monoclinic CoCrO3(PO4) (P21), element: Li by r²SCAN+U => average binding energy per Li atom in the voids 4.77 eV, V_avg for Li intercalation 4.77 V, volumetric strain ΔV/V0 due to filling with Li 3.1 %, lithium uptake in atoms per formula unit 1, energy above competing phases after full Li insertion 13 meV per atom